First-principles data

Ge2S3Sb2Se2 (#8) by MACE-MPA-0 (machine-learned potential) (remark: doubtful: the cell and its end members may not have kept one structure) => formation energy referenced to the Cm phases of Ge2Sb2Se5 and Ge2Sb2S5 7.467 meV atom⁻¹